DFT results

With LDA, we obtain for AuInHf2O6 (P4/mmm) (remark: doubtful) a density of states within about 0.2 eV of the Fermi energy of 0.272 states/eV per atom.